{"compound": "bare Al(111) slab", "system": "N atom (in C2H6N; bonded to 2 C, and to Al of the surface) of reacted Sn(NMe2)4 (split into C6H18N3Sn (on Al) and C2H6N (on Al)), adsorbed at a surface density of 0.91 × 10¹⁴ per cm²", "method": "PBEsol ΔSCF on r²SCAN+rVV10 geometries", "remark": "not checked against measurements; other products may be lower", "vacuum-referenced N 1s binding-energy shift (using the adsorbate-free surface work function) relative to N bonded to 2 C and Sn in gaseous Sn(NMe2)4 [eV]": -1.73}
{"compound": "OH-terminated m-HfO2(-111) (terminal OH: 2.3 nm⁻², bridging OH: 2.3 nm⁻²)", "system": "N atom (in C6H18N3Sn; bonded to 2 C and Sn, and to Hf of the surface; one of 2 alike) of the adsorbed product of the step O-H* + Sn(NMe2)4 → O-Sn(NMe2)3* + HNMe2, adsorbed at a surface density of 0.76 × 10¹⁴ per cm²", "method": "HSE06 ΔSCF on r²SCAN+rVV10 geometries", "remark": "not checked against measurements; the product may have lower forms", "N 1s core-electron binding energy shift (ΔCEBE) relative to N attached to 2 C and one Sn in gaseous Sn(N(CH3)2)4 [eV]": 0.12}
{"compound": "clean AlN(10-10)", "system": "N atom (in C10H24N3W; bonded to C and W, and to Al of the surface) of reacted W(NtBu)2(NMe2)2 (split into C10H24N3W (on Al and N) and C2H6N (on Al)), adsorbed at a surface density of 0.59 × 10¹⁴ per cm²", "method": "r²SCAN ΔSCF on r²SCAN+rVV10 geometries", "remark": "not checked against measurements; other products may be lower", "core-level N 1s binding-energy shift (relative to N bonded to C and W in gaseous W(NtBu)2(NMe2)2) [eV]": 0.48, "initial-state part of the N 1s shift (relative to N bonded to C and W in gaseous W(NtBu)2(NMe2)2) [eV]": 1.54, "final-state (screening) part of the N 1s shift (relative to N bonded to C and W in gaseous W(NtBu)2(NMe2)2) [eV]": -1.06}
{"compound": "clean β-Si3N4(0001) slab", "system": "N atom (in C10H29N5Ta; bonded to 2 C and Ta, and to Si of the surface; N-C 1.48 to 1.49 Å, N-Ta 2.58 Å, N-surface Si 1.80 Å) of reacted Ta(NMe2)5 (split into C8H23N4Ta (on N and Si), H (on N) and C2H6N (on Si)), adsorbed at a surface density of 0.67 × 10¹⁴ per cm²", "method": "HSE06 ΔSCF on r²SCAN+rVV10 geometries", "remark": "not checked against measurements; the surface is metastable, as it has a lower form; other products may be lower", "ΔBE(N 1s) referenced to N with 2 C neighbors and one Ta neighbor in gaseous Ta(NMe2)5, 5-atom average [eV]": 2.01}